Calculated properties

* ScCrSe₂S (P1̄, No. 2): r2SCAN calculated density 4.55 g/cm3, cohesive energy 4.51 eV per atom
* Li₄NH (P3m1, No. 156): r2SCAN theoretical electronic band gap 0.0 eV
* CsPd₂As₂ (C2/m, No. 12): phonons alone in PBEsol, at 300 K electronic mean free path ℓ at room temperature 6.4 nm
* Ba₂SrO₂ (P3̄m1, No. 164): r2SCAN minimum plasma energy over polarizations 1.80 eV, solar absorptance α_s (flat surface) 62 %, light transmittance τ_v of a layer of thickness 200 nm under daylight illumination 5 %
* Hf₇O₁₀F₈ (P2₁/m, No. 11): HSE06 ε_∞ 3.19, frequency of the lowest Γ-point optical mode 23 cm⁻¹, wavenumber of the highest vibrational mode at the Brillouin zone center with TO–LO splitting 887 cm⁻¹
* CaNH (P4/nmm): HSE06 theoretical smallest direct gap 3.23 eV
* Zn₃Te₂I₂ (Pmn2₁, No. 31): r²SCAN+D4 formation enthalpy -0.6 eV per atom
* RbInO₂ (R3̄m, No. 166): HSE06 theoretical electronic band gap 3.7 eV